| Crystal | Space group | Case | Method | Result |
|---|---|---|---|---|
| Sn3Si2 | Cm, No. 8 | (001)-plane biaxial strain: -2% | r²SCAN | strain-induced change in total energy 8.669 meV per atom; half-trace of the in-plane stress tensor (compression negative) -2.474 GPa |
| V2MnCoBi2 | R3m | - | MACE-MPA-0 (machine-learned potential) | c11 122.3 GPa; c12 91.58 GPa; c13 101.2 GPa; c33 127.7 GPa; c44 29.23 GPa |
| PbTiO3 | P63/mmc, No. 194 | - | GGA-PBEsol | calculated smallest valence-to-conduction band gap at the same k-point 2.099 eV |
| Cs2AgYF6 | I4/mmm, No. 139 | - | WC | calculated band gap 3.17 eV |